HSE06 + spin-orbit coupling run on MgSn(SO4)2 in C2/m, no. 12, p-type conduction finished: Seebeck coefficient at 300 K (doping 1e+18 per cm³) = 662 μV/K, Seebeck coefficient at 300 K (doping 1e+19 per cm³) = 464 μV/K, Seebeck coefficient at 300 K (doping 1e+20 per cm³) = 269 μV/K, Seebeck coefficient at 300 K (doping 1e+21 per cm³) = 97 μV/K